DFT results

1. (10-2)-oriented In5TlSe7 surface (P2_1/m): r2SCAN+rVV10 surface energy σ 0.41 J/m^2
2. (0001)-oriented Ga4In2O9 surface (P-3c1): the study of adsorption in HSE06+D4 (starting from r2SCAN's structures) ΔE_ads of H (HSE06-D4) 0.363 eV
3. nickel phosphorus triselenide (C2/m): r2SCAN+rVV10 maximum local magnetic moment 1.32 Bohr magnetons, magnetic polarization J 0.00 T, energy of the lowest non-ferromagnetic order relative to the ferromagnetic state -63 meV per magnetic atom
4. AlCrO3 (R-3), neutral O vacancy: r2SCAN ΔM_tot per vacancy 0.00 Bohr magnetons
5. Ir4La8Sr (C2/m), neutral Vac_Ir defect: r2SCAN ΔM_tot per vacancy 0.36 Bohr magnetons
6. Ir2V (P-3m1): r2SCAN ΔE_f -0.14 eV per atom
7. Sr2MgGe2O7 (P-421m): r2SCAN shear modulus 39 GPa, Young's modulus E 101 GPa
8. HgCdS2 (I-42d): r2SCAN+rVV10 bulk elastic modulus 62 GPa